Cu2SeCl [I-42d], (112) facet
functional: r2SCAN+rVV10
γ_surf: 0.38 J m-2

Hf3FeN [Cmcm], (023) facet
functional: DFT (r2SCAN)
γ_surf: 2.18 J m-2

CsSmCdSe3 [Cmcm], (130) facet
functional: r2SCAN+rVV10
γ_surf: 0.43 J m-2

ordered Ga0.75Al0.25Sb [P-43m], (110) facet
functional: r2SCAN+rVV10
γ_surf: 0.71 J m-2